DFT results

crystal; system; method; remark; result
clean (010)-oriented NiSi surface (Pnma convention, b shorter than a and c); "surface Ni atom (bonded to H and 5 Si, and to Si of the adsorbate; 0.2 Å above the adsorbate-free surface's top heavy atom) beside reacted SiH4 (split into SiH3 (on Ni and Si) and H (on Si)), θ = 0.89 nm⁻²"; r²SCAN ΔSCF on r²SCAN+rVV10 geometries; "its lab check passed, but had no case like this; the thin slab distorts; the surface is metastable, as it has a lower form; its calibration, in a metal, may not carry over; other products may be lower"; Ni 2p3/2 BE (vs. E_F, one-point calibration to experiment) 853.18 eV
clean NiAl(110); "surface Ni atom (bonded to 6 Al and 4 Ni, and to Ga of the adsorbate; 0.2 Å below the adsorbate-free surface's top heavy atom; one of 2 alike) beside reacted GaMe3 (split into C2H6Ga (on Ni) and CH3 (on Al and Ni)), θ = 1.08 nm⁻²"; r²SCAN ΔSCF on r²SCAN+rVV10 geometries; "its lab check passed, but had no case like this; other products may be lower"; "Ni 2p3/2 BE (vs. E_F, one-point calibration to experiment) 852.85 eV; ΔE_B(Ni 2p3/2) relative to the substrate line -0.03 eV; initial-state component of the Ni 2p3/2 binding energy shift with respect to the substrate line -0.08 eV; final-state (screening) contribution to the Ni 2p3/2 binding energy shift from the substrate line 0.05 eV"